DFT results

formula, space group, case, functional, remark, result
YZn, Pm-3m, using the LaZn cell parameters, LDA, -, mean density of states in a window of roughly ±0.2 eV centred on EF 1.158 states/eV per atom; mean magnitude of the group velocity on the Fermi surface 3.047 10⁵ m/s
HfZr2TiSe8, I-42m, -, MACE-MPA-0 (machine-learned potential), without LO-TO splitting, ω_max(Γ) 239 cm⁻¹
Ga2AlInAsBi3, Cm, +2% uniaxial deformation along [010], r2SCAN, doubtful, mean density of states in a window of roughly ±0.2 eV centred on EF 0.037 states/eV per atom
TaSi4CGe4, Cm, -, PBEsol, -, mean atomic volume 19 A^3/atom
zinc-blende SnC, F-43m, +1.6% uniaxial deformation along [110], GW (G0W0@PBE), -, calculated minimum vertical band gap 1.170 eV
MoSi2-type Au2Al, -, at a pressure of 4 GPa, PBEsol, without LO-TO splitting, ω_max(Γ) 216 cm⁻¹
cubic perovskite PbSnO3, -, -, r2SCAN, doubtful, hole conductivity effective mass (directional harmonic mean) 1.429 m_0
Sc2InN3, Immm, -, PBEsol, -, mean atomic volume 12 A^3/atom